Bi3 Br2 O4 Tl1 (Amm2, No. 38) by r²SCAN => conduction-band effective mass along b 0.28 m₀, electron effective mass along a 0.29 m₀, electron mass parallel to the c-axis 0.97 m₀
Cl6 Cs2 K1 Pm1 (P2₁/c, No. 14) by r²SCAN+rVV10 => electron effective mass at 6° from the normal to the ab plane 2.6 m₀, conduction-band effective mass along b 4.0 m₀, electron effective mass in a direction tilted 6 degrees from the a axis 5.1 m₀